DFT results

| Crystal | Space group | Functional | Remark | Mean electron effective mass [m_e] |
|---|---|---|---|---|
| LiTaTe2 | P63/mmc | PBEsol | - | 0.40 |
| trigonal ScTlGeCl6 | P312, #149 | MGGAC | doubtful | 4.28 |
| monoclinic Au2HfCl2Br4 | C2/m, #12 | r²SCAN | - | 0.43 |
| trigonal CdGeTeO6 | P312, #149 | PBEsol | - | 0.25 |
| TaNbP2O10 | Amm2 | r2SCAN+D3(BJ) | - | 2.15 |
| KIn3Br4 | Cmmm | r²SCAN | doubtful | 0.33 |
| tetragonal Pb5S4Te | I-4m2, #119 | HISS | - | 0.68 |
| monoclinic Sr2HgO2Cl2 | C2/m, #12 | TASK | - | 0.81 |
| rhombohedral CdHgZn2Se4 | R3m, #160 | EV93 | - | 0.09 |
| trigonal SrGaPO | P3m1, #156 | r²SCAN | - | 0.30 |
| tetragonal Li2MgGeTe4 | I-4, #82 | r²SCAN | doubtful | 0.67 |
| monoclinic YLu3O8 | Cm, #8 | r²SCAN | - | 4.11 |
| rhombohedral CdPb3Se3Te | R3m, #160 | HISS | doubtful | 0.26 |
| rhombohedral TlRhF6 | R-3, #148 | HSE06 | - | 1.27 |
| monoclinic Sr2SiO4 | P21/m, #11 | PBEsol | - | 0.44 |
| monoclinic Mg2SiTe3Se | Cm, #8 | r²SCAN | - | 0.66 |